Computed values

With PET-MAD (a learned potential, unrelaxed), we obtain for In_Si at the a-Ti0.33Si0.67/Si contact (plane 2, site 1, 4 Si neighbours, sample 1) an impurity segregation energy from the bulk of -0.107 eV.
Calculations on substitutional C on Si site 10, coordinated by 4 Ti and 3 Si, on the film side of the interface between Si and amorphous Ti0.50Si0.50 (wide sample 10) with r2SCAN (VASP, relaxed) yield an impurity segregation energy from the bulk of 1.28 eV, a change in electron barrier height (ΔΦ_B,n) of 0.0302 eV and a volume increase due to the dopant of -6.93 Å³.
Calculations on B substituting for Ge in plane 4 (site 6, 2 Ge and 2 Si neighbors) at the a-Ti0.50(Si,Ge)0.50/Si0.5Ge0.5 interface, wide sample 6 with r2SCAN (VASP, relaxed) yield an impurity segregation energy from the bulk of -0.0861 eV, a change in electron barrier height (ΔΦ_B,n) of 0.377 eV and a volume increase due to the dopant of -16.8 Å³.
Calculations on B for Si in plane 1 (site 5, with 1 Ti and 4 Si as neighbours) at a contact of amorphous Ti0.50Si0.50 on Si, wide sample 6 with PET-MAD (a learned potential, unrelaxed) yield an impurity segregation energy from the bulk of -0.199 eV.
Calculations on the amorphous Ti0.33(Si,Ge)0.67 contact to Si0.5Ge0.5 with Ge replaced by Al at film site 4 (neighbouring atoms 2 Ti, 3 Ge and 1 Si, sample 4) with PET-MAD (a learned potential, unrelaxed) yield an impurity segregation energy from the bulk of -0.545 eV.
With HSE06 with spin–orbit coupling, we obtain for Ga_Si at the a-Zr0.50Si0.50/Si contact (plane 3, site 1, 4 Si neighbours, sample 3) an impurity segregation energy from the bulk of -0.723 eV and a change in electron barrier height (ΔΦ_B,n) of 0.556 eV.
With HSE06 with spin–orbit coupling, we obtain for As-doped a-Mo0.33Si0.67/Si contact sample 1 (dopant on Si site 1, layer 1, coordination: 1 Mo + 4 Si) an impurity segregation energy from the bulk of -0.523 eV and a change in electron barrier height (ΔΦ_B,n) of -0.0288 eV.
With PET-MAD (a learned potential, unrelaxed), we obtain for P_Si at the a-Ti0.50Si0.50/Si contact (plane 3, site 1, 4 Si neighbours, sample 22) an impurity segregation energy from the bulk of -0.215 eV.
With HSE06 with spin–orbit coupling, we obtain for the In-for-Si substitution in layer 3 of a-Ti0.50(Si,Ge)0.50/Si0.5Ge0.5 interface sample 9 (site 1, NN: 2 Ge + 2 Si) an impurity segregation energy from the bulk of -0.726 eV and a change in electron barrier height (ΔΦ_B,n) of 0.541 eV.
Calculations on the As-doped a-Ti0.50Si0.50/Si contact (wide-cell sample 8, dopant on Si site 1 in plane 4, with 4 Si neighbors) with r2SCAN (VASP, relaxed) yield an impurity segregation energy from the bulk of -0.639 eV, a change in electron barrier height (ΔΦ_B,n) of -0.221 eV and a volume increase due to the dopant of 1.28 Å³.
With HSE06 with spin–orbit coupling, we obtain for Sn_Si at the a-Pt0.50Si0.50/Si contact (plane 4, site 1, 4 Si neighbours, sample 3) an impurity segregation energy from the bulk of 0.0833 eV and a change in electron barrier height (ΔΦ_B,n) of 0.00213 eV.
Calculations on the amorphous Ti0.33(Si,Ge)0.67 contact to Si0.5Ge0.5 with Ge replaced by P at film site 4 (neighbouring atoms 2 Ti, 3 Ge and 1 Si, sample 4) with r2SCAN (VASP, relaxed) yield an impurity segregation energy from the bulk of -0.697 eV, a change in electron barrier height (ΔΦ_B,n) of -0.057 eV and a volume increase due to the dopant of -3.15 Å³.
Calculations on Si0.5Ge0.5 contacted by an amorphous Ti0.50(Si,Ge)0.50 film incorporating antimony on silicon site 6 (adjacent to 4 Ti, 1 Ge and 1 Si, sample 12) with r2SCAN (VASP, relaxed) yield an impurity segregation energy from the bulk of -0.797 eV, a change in electron barrier height (ΔΦ_B,n) of 0.0188 eV and a volume increase due to the dopant of 10.5 Å³.
Calculations on the amorphous Ti0.50(Si,Ge)0.50 contact to Si0.5Ge0.5 with As substituted for Ge at film site 24 (neighbours: 7 Ti, wide sample 6) with HSE06 with spin–orbit coupling yield an impurity segregation energy from the bulk of -1.48 eV and a change in electron barrier height (ΔΦ_B,n) of -0.017 eV.
With HSE06 with spin–orbit coupling, we obtain for Ga_Si at the a-Ti0.50Si0.50/Si contact (plane 5, site 1, 4 Si neighbours, sample 7) an impurity segregation energy from the bulk of -0.528 eV and a change in electron barrier height (ΔΦ_B,n) of 0.995 eV.
With PET-MAD (a learned potential, unrelaxed), we obtain for a substitutional Ga dopant on the Si site with 4 Ti and 2 Si neighbours (site 2) in an amorphous Ti0.33(Si,Ge)0.67 contact layer on Si0.5Ge0.5 (sample 4) an impurity segregation energy from the bulk of 0.103 eV.
With r2SCAN (VASP, relaxed), we obtain for Sn-doped a-Ti0.62Si0.38/Si contact sample 1 (dopant on Si site 3, layer 2, coordination: 1 Ti + 4 Si) an impurity segregation energy from the bulk of -0.206 eV, a change in electron barrier height (ΔΦ_B,n) of -0.0292 eV and a volume increase due to the dopant of 7.68 Å³.
Calculations on S-doped a-Ti0.50Ge0.50/Ge contact sample 1 (dopant on Ge site 3, layer 2, coordination: 1 Ti + 4 Ge) with PET-MAD (a learned potential, unrelaxed) yield an impurity segregation energy from the bulk of -1.07 eV.
Calculations on S_Si at the a-Ti0.33Si0.67/Si contact (plane 1, site 1, 4 Si neighbours, sample 4) with r2SCAN (VASP, relaxed) yield an impurity segregation energy from the bulk of -2.18 eV, a change in electron barrier height (ΔΦ_B,n) of -0.427 eV and a volume increase due to the dopant of -7.06 Å³.
With r2SCAN (VASP, relaxed, spin orbit: False), we obtain for Sn_Si at the a-Ni0.50(Si,Ge)0.50/Si0.5Ge0.5 contact (sample 3, plane 3, site 3, neighbors: 1 Ni, 1 Ge, 3 Si) an impurity segregation energy from the bulk of -0.279 eV, a change in electron barrier height (ΔΦ_B,n) of -0.0805 eV and a volume increase due to the dopant of 9.92 Å³.
With r2SCAN (VASP, relaxed), we obtain for S for Ge in plane 1 (site 4, with 4 Ge as neighbours) at a contact of amorphous Ti0.33(Si,Ge)0.67 on Si0.5Ge0.5, sample 1 an impurity segregation energy from the bulk of -1.47 eV, a change in electron barrier height (ΔΦ_B,n) of -0.500 eV and a volume increase due to the dopant of 1.33 Å³.
With r2SCAN (VASP, relaxed), we obtain for substitutional Al on Si site 12 (8 Ti and 1 Si neighbors) in the film of the amorphous Ti0.62Si0.38/Si contact (sample 1) an impurity segregation energy from the bulk of 0.108 eV, a change in electron barrier height (ΔΦ_B,n) of -0.00531 eV and a volume increase due to the dopant of 1.58 Å³.
Calculations on B for Ge in the film (site 8, with 5 Ti and 2 Ge as neighbours) at a contact of amorphous Ti0.50Ge0.50 on Ge, sample 1 with r2SCAN (VASP, relaxed) yield an impurity segregation energy from the bulk of -0.499 eV, a change in electron barrier height (ΔΦ_B,n) of -0.0592 eV and a volume increase due to the dopant of -7.82 Å³.
Calculations on the Se-for-Si substitution in layer 4 of a-Ti0.33(Si,Ge)0.67/Si0.5Ge0.5 interface sample 2 (site 1, NN: 1 Ge + 3 Si) with r2SCAN (VASP, unrelaxed) yield an impurity segregation energy from the bulk of -0.449 eV and a change in electron barrier height (ΔΦ_B,n) of -1.01 eV.